According to vdW-DF-cx, orthorhombic PdNi₃Si₄ (palladium nickel silicide) (Amm2) (-2% biaxial strain in the (100) plane) has a density of states within about 0.2 eV of the Fermi level of 0.270 states/eV per atom. According to r²SCAN, EuZnSi (P63/mmc) has a lowest optical phonon at the zone centre (negative if imaginary) of 82.04 cm⁻¹.